1. In2CuLiTe4 in P222_1: hybrid DFT (HSE06) theoretical band gap 1.5 eV
2. Ga2V3S6 in R32: rev-vdW-DF2 theoretical band gap 0.0 eV
3. LiBC2O6 in C2: DFT (r2SCAN) theoretical band gap 6.5 eV
4. aluminum orthophosphate in I-43m: DD-r2SCANH theoretical band gap 11.2 eV [experiment: AlPO4 (phase not stated): optical gap 8.1 eV]
5. KRbFrAs in F-43m: hybrid DFT (HSE06) theoretical band gap 1.0 eV
6. CaScAlSiO6 in P21/c: hybrid DFT (HSE06) theoretical band gap 7.0 eV
7. SnTi2O5 in C2/c: r2SCAN+rVV10 theoretical band gap 1.9 eV
8. TiW2O7 in C2/c: HSE06+D3 theoretical band gap 0.0 eV
9. HgGeTe2 in R-3m: hybrid DFT (HSE06) theoretical band gap 0.0 eV
10. Al4GeO8 in P21/c: hybrid DFT (HSE06) theoretical band gap 5.9 eV
11. TiRhInO5 in P-1: DFT (r2SCAN) theoretical band gap 1.7 eV
12. ZrCa2S4 in Pbam: hybrid DFT (HSE06) theoretical band gap 2.1 eV